DFT results

Task: estimate the DFT-r2SCAN result for Ti5Al4 (P63/mcm).
Answer: volume 16 Å³ per atom

Task: estimate the DFT-HSE06 result for MgNi2Al (P6_3/mmc).
Answer: calculated bandgap 0.0 eV

Q: What does vdW-DF-C09 give for OsS2I12 (C2/m)?
A: The magnetization M is 0.1 μ_B/atom.

Q: What does DFT-PBEsol give for NbRu3 (P6_3/mmc)?
A: The C33 is 497.9 GPa, the C44 is 122.6 GPa, the Poisson's ratio from the Hill-averaged bulk and shear moduli is 0.349, the aggregate compressional wave velocity VP is 6.080 km s⁻¹, the polycrystalline transverse sound velocity is 2.929 km s⁻¹ and the θD from the mean sound velocity is 403.9 K.

Task: estimate the evGW@r2SCAN result for Ba6TiO8 (Fm-3m).
Answer: calculated bandgap 3.4 eV

Task: estimate the DFT-PBEsol result for MnIrCoGe (F-43m).
Answer: D(E) averaged from about 0.2 eV below to about 0.2 eV above EF 0.270 states/eV per atom, average band velocity magnitude at EF 5.649 10⁵ m/s, spin polarisation near the Fermi level 97.14 %, Voigt–Reuss–Hill shear modulus 74.14 GPa, VRH-averaged elastic modulus E 201.3 GPa and C11 290.4 GPa

Q: What does DFT-HSE06 give for Hf2Ti4AgSb (Pm)?
A: The E_form is -0.1 eV/atom.

Q: What does DFT-HSE06 give for Sn3GeO8 (Immm) (-2.4% biaxial strain in the (001) plane)?
A: The volume is 11 Å³ per atom.

Task: estimate the r2SCAN-L result for In2Se (C2/m).
Answer: D(E) averaged from about 0.2 eV below to about 0.2 eV above EF 0.215 states/eV per atom

Q: What does PBEsol+SOC give for HfTiP (P-62m) (-0.5% uniaxial strain along [11-20])?
A: The calculated bandgap is 0.0 eV.

Q: What does TASK give for LaCrO4 (I41/a) (spins ferromagnetic)?
A: The magnetization M is 0.2 μ_B/atom.

Q: What does rev-vdW-DF2 give for Sb4Se3 (R-3m) (+1.5% (0001) biaxial strain) (remark: doubtful: the gap is so narrow that the bands may be crossed or inverted)?
A: The calculated bandgap is 0.0 eV.